| Compound | Space group | Case | Functional | Remark | Result | experimental value |
|---|---|---|---|---|---|---|
| In5GaAs3PSb2 | P1 | +2.4% biaxial strain in the (010) plane | PBEsol | - | cell volume per atom 29.3 Å³ per atom | - |
| SSc₂ | P4/nmm, tetragonal | under biaxial strain of +0.75% in the (100) plane | PET-OMat-S (machine-learned potential) | - | frequency of the lowest Γ-point optical mode (negative values denote imaginary frequencies) 89.15 cm^-1 | - |
| Ag₄InSb₄Sn₃ | Pm, monoclinic | - | optB88-vdW | doubtful: it includes the strain energy of another functional's geometry | formation energy referenced to the Ima2 phases of AgInSb and AgSnSb 0.295 meV per atom | - |
| Mg2GeO4 | P-3m1 | on the lattice of Mg2SiO4 | DD-r²SCANH | - | theoretical smallest valence-to-conduction band gap at the same k-point 7.830 eV | Mg2GeO4 (spinel, Fd-3m): optical gap 5.1 eV (film, spectroscopic ellipsometry) |
| C₆Si₅Sn | P31m, trigonal | - | LDA | - | electron effective mass 0.37 mₑ | - |
| YCoAl5 | P4/mmm | on the lattice of ScCoAl5 | HSE06 | - | density of states N(E) averaged over approximately E_F ± 0.2 eV 0.215 states/eV per atom | - |
| BIn₂P₃ | I-4m2, tetragonal | +3% [001] uniaxial strain | SOGGA | - | energy relative to the unstrained structure 6.147 meV per atom; uniaxial normal stress (compression negative) 3.457 GPa | - |
| O₄SnTi | I4₁md, tetragonal | - | rigid-ion Morse (force field) | - | frequency of the highest optical mode at Γ in the computed cell 896.3 cm^-1; formation energy referenced to the P42/mnm phases of SnO₂ and TiO₂ 10.70 meV per atom | - |